According to rev-vdW-DF2, the elementary step CH₂C(CH₂)NH₂* → CH₂C(CH)NH₂* + H* on β-Mo₂N(001) (Mo/N termination) (remark: the program warned about an electronic state) has a dTS(C-H), breaking bond of 1.59 Å, a TS imaginary mode frequency with a frozen slab (absolute value) of 883 1/cm, a net atomic Bader charges summed over the adsorbate in the transition state of -0.90 e and a ZPE(TS) − ZPE(reactant state) of -0.13 eV.
According to PBE0-D3(BJ), the gas-phase reaction [Ga(NEt2)3]2 → 2 Ga(NEt2)3 (remark: not checked against measurements) has a 298 K dissociation enthalpy of 144.6 kJ/mol and a reaction entropy at 298 K and 1 bar of 269 J/(mol K).
According to r2SCAN on r2SCAN+rVV10 geometries, the reaction B-N + H2 → B-H + H-N of one molecule with one B-N bond in amorphous SiBCN with 8% H (modelled as Si28B24N54C8H10) (lowest found in a search over such bonds) (remark: the same calculation in r2SCAN+rVV10 missed its lab check on reaction energies; the glass is a bond-switching model; this glass's gap and easiest reactions may be those of defects) has a product-state energy with the free molecule plus empty glass as the zero of energy (negative = more stable) of -1.45 eV.
According to PBEsol + defect scattering theory, the point defect Cᵢ in ruthenium aluminide (Pm3̄m) (remark: not checked against measurements) has a specific residual resistivity (dilute limit) of 3.43 μΩ cm per at.%.